formula & space group & system & theory & remark & electron affinity [eV] & expt. \\
\hline
(10$\bar{1}$0) Sm$_{2}$O$_{2}$Se surface & P$\bar{3}$m1 & top layer a half layer of Se, then SmO, from the bulk band edges & HSE06 hybrid DFT & 4f levels left out & 2.94 & - \\
GeNTe & C2/m & (001) surface, ending in Te over Ge, from the bulk band edges & r2SCAN+rVV10 & - & 3.68 & - \\
(11$\bar{1}$) MgTeO$_{4}$ surface & P2/c & top layer O, then O and O, from the bulk band edges & r2SCAN meta-GGA & - & 5.50 & - \\
(101) stannite CdCu$_{2}$SiTe$_{4}$ surface & I$\bar{4}$2m & top layer a half layer of Cd, then Te, from the bulk band edges & HSE06 hybrid DFT & - & 3.88 & - \\
(011) kotoite-type Ni$_{3}$B$_{2}$O$_{6}$ surface & - & top layer O, then NiO, from the bulk band edges & r2SCAN+U & - & 2.58 & - \\
(100) Sr$_{2}$CoP$_{2}$O$_{8}$ surface & P2$_{1}$/c & top layer a half layer of Sr$_{2}$O$_{2}$, then PO, from the bulk band edges & r2SCAN+U & - & 1.44 & - \\
(110) C$_{10}$H$_{10}$N$_{8}$Ni surface & P$\bar{1}$ & top layer H, then a half layer of C$_{6}$H$_{4}$N$_{6}$, C, HN, C, H, Ni, H, N, CHN, H, CH, C$_{3}$HN$_{2}$, C$_{3}$HN$_{2}$, CH, H, CHN, N, H, Ni, H, C, HN, C, H, C$_{6}$H$_{4}$N$_{6}$, H, C and N, from the bulk band edges & r2SCAN+rVV10 & - & 3.28 & - \\
(11$\bar{2}$0) wurtzite BeO surface & - & top layer BeO, then BeO, from the bulk band edges & HSE06 hybrid DFT & - & -1.16 & BeO (P63mc): electron affinity 1.5 eV \\
(110) MnGeO$_{4}$ surface & Cmmm & top layer O, then Mn, from the bulk band edges & r2SCAN+U & - & 6.95 & - \\
(010) Al$_{4}$La$_{2}$O$_{9}$ surface & Pbam & top layer La, then 2 O and Al, from the bulk band edges & r2SCAN meta-GGA & - & -0.18 & - \\
(20$\bar{1}$) B-type Sc$_{2}$O$_{3}$ surface & - & top layer O, then O and 2 Sc, from the bulk band edges & HSE06 hybrid DFT & - & 2.74 & - \\
Ag2CdSiTe4 & I-42m & (101) surface, ending in half a plane of Cd over Te, from the bulk band edges & r2SCAN+rVV10 & - & 4.49 & - \\
(112) Si$_{2}$BP surface & I$\bar{4}$2d & top layer BP, then Si, from the bulk band edges & r2SCAN meta-GGA & - & 4.77 & - \\
(001) NbGaO$_{4}$ surface & C2/m & top layer 2 O, then Ga, from the bulk band edges & HSE06 hybrid DFT & - & 3.10 & - \\
(10$\bar{1}$4) CeRbSe$_{2}$ surface & R$\bar{3}$m & top layer Se, then RbCe, from the bulk band edges & r2SCAN+rVV10 & - & 2.38 & - \\
HfTeO5 & C2/c & (11-2) surface, ending in 2 O over O, from the bulk band edges & HSE06 hybrid DFT & - & 4.52 & - \\
Mn2Sn3O8 & C2/m & (110) surface, ending in O over O and Mn, from the bulk band edges & HSE06 hybrid DFT & - & 4.69 & - \\
(20$\bar{1}$) Ag$_{2}$CrO$_{6}$P surface & C2/m & top layer 2 Ag, then O, from the bulk band edges & r2SCAN meta-GGA & - & 5.69 & - \\
(102) Hg$_{2}$AgBSe$_{4}$ surface & I$\bar{4}$ & top layer Se, then AgHg$_{2}$BSe$_{2}$, from the bulk band edges & HSE06 hybrid DFT & - & 5.06 & - \\
(001) MoCr$_{3}$La$_{2}$Sr$_{2}$O$_{12}$ surface & C2/m & top layer a half layer of Cr, then O, from the bulk band edges & r2SCAN+U & - & 2.38 & - \\
(11$\bar{2}$0) In$_{2}$Mg$_{3}$Se$_{6}$ surface & R3 & top layer In$_{2}$Se$_{3}$, then Mg$_{2}$Se$_{2}$, from the bulk band edges & r2SCAN+rVV10 & - & 4.65 & - \\
BaGa2O(BO3)2 & R32 & (10-14) surface, ending in O over Ga, O and O, from the bulk band edges & r2SCAN meta-GGA & - & 1.84 & - \\
Mg3ZnO4 & Cmmm & (010) surface, ending in MgZnO2 over Mg2O2, from the bulk band edges & r2SCAN meta-GGA & - & 1.28 & - \\
(010) VOF$_{2}$ surface & P1 & top layer F, then F and V$_{2}$OF, from the bulk band edges & HSE06 hybrid DFT & - & 5.47 & - \\
(0001) Sr$_{2}$NBr surface & R$\bar{3}$m & top layer a half layer of Br, then Sr, from the bulk band edges & HSE06 hybrid DFT & - & 2.86 & - \\
(10$\bar{1}$1) TaCu$_{3}$Te$_{3}$Se surface & R3m & top layer a half layer of Cu, then 2 Te, from the bulk band edges & r2SCAN+rVV10 & - & 3.12 & - \\
MgSn2O3 & Pnma & (001) surface, ending in Sn over O, from the bulk band edges & HSE06 hybrid DFT & - & 3.15 & - \\
(001) AlAgSiSe$_{4}$ surface & I$\bar{4}$ & top layer a half layer of Al, then 2 Se, from the bulk band edges & r2SCAN+rVV10 & - & 3.60 & - \\
(100) β-PtO$_{2}$ surface & - & top layer O, then Pt, from the bulk band edges & HSE06 hybrid DFT & - & 6.62 & - \\
(001) VBa$_{2}$O$_{4}$ surface & P2$_{1}$/c & top layer Ba, then O, from the bulk band edges & r2SCAN+U & The ionisation energy lies outside the usual range, so it may be wrong & 0.51 & - \\
(11$\bar{1}$) ordered BeSnAs$_{1.5}$P$_{0.5}$ surface & C2 & top layer As, then BeSn, from the bulk band edges & r2SCAN meta-GGA & - & 4.06 & - \\
CuGaSeS & I212121 & (101) surface, ending in Se over Ga, from the bulk band edges & HSE06 hybrid DFT & - & 4.00 & - \\